Calculated properties

Calculations on a protonic defect (H⁺ bound to O) at the 180° domain wall parallel to (101̄0) in wurtzite ZnO (IDB* zigzag wall, q = +1, 101 Å² of wall per defect, wall kept planar as it moves) with PBEsol on r²SCAN+rVV10 geometries (remark: not checked against measurements) yield a barrier to domain-wall motion in the defect-free reference, same wall area of 1.460 eV. With LDA on r²SCAN+rVV10 geometries, we obtain for substitutional Zr_Hf defect at the (010) 180° domain wall of Pca2_1 Hf₀.₅Zr₀.₅O₂ (with the tetragonal pattern kept and the polar layers in register, cations ordered in planes that alternate along c, at -2% biaxial strain across the polar axis, charge 0, defect at (0, 0, 0) of the non-polar parent's cell, one defect per 53 Å² of wall, wall moving with oxygen staying in its cation tetrahedron) (remark: not checked against measurements) a barrier to domain-wall motion in the defect-free reference, same wall area of 0.204 eV. Calculations on substitutional N_O defect at the (010) 180° domain wall of Pca2_1 Hf₀.₅Zr₀.₅O₂ (with the tetragonal pattern kept and the polar layers in register, cations ordered in planes that alternate along c, at -2% biaxial strain across the polar axis, charge -1, defect at (0.25, 0.75, 0.25) of the non-polar parent's cell, 3-fold O site, one defect per 53 Å² of wall, wall moving with oxygen staying in its cation tetrahedron) with r²SCAN+rVV10 (remark: not checked against measurements) yield a barrier to domain-wall motion in the defect-free reference, same wall area of 0.116 eV. With PBEsol on r²SCAN+rVV10 geometries, we obtain for O_N substitutional defect at the 180° DW on (213̄0) in wz-AlN (IDB* with kinks every 2½ cells, wall stepping by motion of these kinks, +4% biaxial strain perpendicular to the polar axis, charge state +1, one defect per 83 Å² of wall area) (remark: not checked against measurements) a barrier to domain-wall motion in the defect-free reference, same wall area of 0.581 eV. With LDA on r²SCAN+rVV10 geometries, we obtain for a proton bound to O at the 180° domain wall on (010) in polar orthorhombic (Pca21) Hf0.5Zr0.5O2 (with the tetragonal pattern kept and the polar layers in register, cations ordered in planes that alternate along c, charge +1, defect at (0.25, 0.75, 0.25) of the non-polar parent's cell, 3-fold O site, one defect per 53 Å² of wall, wall moving with oxygen staying in its cation tetrahedron) (remark: not checked against measurements) a barrier to domain-wall motion in the defect-free reference, same wall area of 0.080 eV. Calculations on Si in place of Al at the 180° domain wall on (10-10) in wurtzite AlN (the zigzag inversion boundary IDB*, charge +1, one defect per 93 Å² of wall, wall moving held flat) with HSE06 on r²SCAN+rVV10 geometries (remark: not checked against measurements) yield a barrier to domain-wall motion in the defect-free reference, same wall area of 3.071 eV. Calculations on Sn_Al substitutional defect at the 180° DW on (112̄0) in wz-AlN (armchair IDB, q = +1, 1 defect per 107 Å² of wall, rigid planar wall motion) with PBEsol on r²SCAN+rVV10 geometries (remark: not checked against measurements) yield a barrier to domain-wall motion in the defect-free reference, same wall area of 1.873 eV. With LDA on r²SCAN+rVV10 geometries, we obtain for Y on the Hf sublattice paired with a missing O atom at the 180° ferroelectric domain wall on (110) in polar orthorhombic (Pca2₁) Hf₀.₅Zr₀.₅O₂ (with the tetragonal pattern reversed and the polar layers in register, cations ordered in planes that alternate along c, charge +1, defect at (0, 0, 0) and (0.25, -0.25, -0.25) of the non-polar parent's cell, 3-fold O site, one defect per 74 Å² of wall, wall moving with oxygen crossing the cation plane) (remark: not checked against measurements; depends on the cell's width) a barrier to domain-wall motion in the defect-free reference, same wall area of 0.257 eV. Calculations on Sc substituting for Al paired with an N vacancy at the 180° domain wall on (101̄0) in wurtzite AlN (zigzag IDB*, defect charge +1 e, positions (0.333, 0.667, 0) and (0.333, 0.667, -0.5) in fractions of the non-polar parent unit cell, 1 defect/93 Å² of domain wall, wall constrained to stay flat while moving) with r²SCAN+rVV10 (remark: not checked against measurements) yield a barrier to domain-wall motion in the defect-free reference, same wall area of 3.109 eV. With r²SCAN on r²SCAN+rVV10 geometries, we obtain for Gd in place of Hf at the 180° domain wall on (100) in polar orthorhombic (Pca21) Hf0.5Zr0.5O2 (with the tetragonal pattern reversed and the polar layers in register, cations ordered in planes that alternate along c, charge -1, defect at (0, 0, 0) of the non-polar parent's cell, one defect per 51 Å² of wall, wall moving with oxygen crossing the cation plane) (remark: not checked against measurements) a barrier to domain-wall motion in the defect-free reference, same wall area of 0.105 eV. With LDA on r²SCAN+rVV10 geometries, we obtain for C_N substitutional defect at the 180° DW on (101̄0) in wz-AlN (IDB*-type zigzag wall, +4% biaxial c-plane strain, defect charge -1, wall area per defect 94 Å², migration under a flat-wall constraint) (remark: not checked against measurements) a barrier to domain-wall motion in the defect-free reference, same wall area of 1.817 eV. Calculations on an interstitial Li at the 180° domain wall on (010) in polar orthorhombic (Pca21) Hf0.5Zr0.5O2 (Pbca-like wall with tetragonal mode reversed and polar layers in registry, layered cation order along c, q = +1, defect at (0, 0, 0.5) in the nonpolar parent cell, one defect per 53 Å² of wall, wall motion with O passing through the cation plane) with r²SCAN on r²SCAN+rVV10 geometries (remark: not checked against measurements) yield a barrier to domain-wall motion in the defect-free reference, same wall area of 0.774 eV.